When a pair made of an O vacancy defect and a Sn dopant on a Hf site in monoclinic hafnium oxide (charge -1, spin 1/2, on the O site with 3 Hf at a mean 2.08 Å, about C1 symmetry, nucleus: Hf with 6 O at 2.03 to 2.19 Å, 3.4 Å from the atom with the most spin) is calculated with HSE06 (remark: the isotropic part lacks core polarization), the principal component of A(¹⁷⁷Hf) with the smallest absolute value is 76.8 MHz, the ¹⁷⁷Hf principal hyperfine coupling constant (middle by magnitude) is 80.1 MHz and the ¹⁷⁷Hf principal hyperfine coupling constant (largest in magnitude) is 95.8 MHz.